trigonal AlBN₂ (P3m1, no. 156), [112̄0] axis strained uniaxially by -2% | PBEsol | strain averaged over the two transverse directions: 0.517 %
trigonal In₂GaP₂Bi (P3m1, no. 156), -1.5% (0001) biaxial strain, out-of-plane dimension fixed | LDA | density of states N(E) averaged over approximately E_F ± 0.2 eV: 0.029 states/eV per atom | strain energy: 5.802 meV per atom | average in-plane normal stress (+ tensile, − compressive): -2.423 GPa
orthorhombic ZrNb₃Si₄ (Pmm2, no. 25) | RPBE (remark: doubtful: it includes the strain energy of another functional's geometry) | formation energy: -0.4 eV/atom
Mg2CdZnSe4 (P3m1) | PW91 | calculated band gap: 1.3 eV
orthorhombic Ba₂SrZr₃O₉ (Pmm2, no. 25) | rigid-ion Morse (force field) (remark: doubtful) | shear modulus (VRH average): 102.5 GPa | modulus of elasticity (Hill average): 258.5 GPa | Poisson's ratio (Voigt–Reuss–Hill average): 0.262 | longitudinal wave velocity of the polycrystalline aggregate: 7.336 km s⁻¹ | transverse sound velocity v_t of the polycrystalline aggregate: 4.169 km s⁻¹ | Debye temperature (elastic): 563.9 K
trigonal CsCu₃S₂ (P3̄m1, no. 164), [11̄00] axis strained uniaxially by -1.5% | HSE06 | calculated lowest direct band-gap energy E_dir: 2.663 eV
rhombohedral SiSn (R3m, no. 160), -1% equibiaxial strain in (0001) | PBEsol | strain component in the direction normal to (0001): 0.455 %
hexagonal GdCo₄C (P6/mmm, no. 191) | PBE+U | lattice parameter along the a axis: 5.036 angstrom | lattice parameter c: 6.672 angstrom
trigonal HgZnSSe (P3m1, no. 156) | MACE-MPA-0 (machine-learned potential) | formation energy: -0.4 eV/atom
MnFe2Co2Ni7 (P-4m2) | PBEsol | density of states N(E) averaged over approximately E_F ± 0.4 eV: 0.899 states/eV per atom | degree of spin polarisation around E_F: -24.37 % | maximum local spin moment: 2.883 Bohr magnetons
trigonal FePtNi (P3m1, no. 156), +2% equibiaxial strain in (0001) | PET-OMat-S (machine-learned potential) | cell volume per atom: 13 Å3/atom
chalcopyrite MgSiAs₂ | PBE | cell volume per atom: 24 Å3/atom
monoclinic CdSnO₃ (C2/m, no. 12) | PBEsol | m_e*: 0.19 m0
Mo2SeTe3, sheet | PBEsol (remark: doubtful) | conduction band minimum below the vacuum level: 3.9 eV
cubic perovskite CsCdF₃ | revPBE | calculated lowest direct band-gap energy E_dir: 4.687 eV
orthorhombic InAlPSb (Pmm2, no. 25), -1.5% equibiaxial strain in (010) | HSE06 | calculated band gap: 0.7 eV